Calculated properties

Calculations on interstitial S in Ga2TeS2 (I41md) (in the growth that favours it most) with r²SCAN+rVV10 with HSE06 band edges yield a formation energy in the +2 charge state with the Fermi level at the valence band maximum of 0.83 eV, a formation energy in the +1 charge state with the Fermi level at the valence band maximum of 0.78 eV, a formation energy in the 0 charge state with the Fermi level at the valence band maximum of 1.18 eV, a formation energy in the -1 charge state with the Fermi level at the valence band maximum of 3.80 eV and a formation energy in the -2 charge state with the Fermi level at the valence band maximum of 6.14 eV.
With r²SCAN with HSE06 band edges, we obtain for Fe on Nd's site in matlockite-type NdOCl a N_unpaired (excluding 4f, q = +1) of 4, a N_unpaired (excluding 4f, q = -1) of 4 and a N_unpaired (excluding 4f, q = -2) of 3.